Ti2ZnAl3 [P2/m, monoclinic] was studied in HSE12s, where its calculated VBM–CBM gap equals 0.00 eV. FeNi6 [I4/mmm, tetragonal] was studied in PBEsol+DMFT, where its calculated VBM–CBM gap equals 0.00 eV. Mg2CdHgSe4 [Cm, monoclinic] was studied in HISS+SOC, where its calculated VBM–CBM gap equals 2.12 eV. The (100) surface of Sc5SnBi4 [I4/m] (9.4 Å film) was studied in LDA, where its calculated VBM–CBM gap equals 0.00 eV.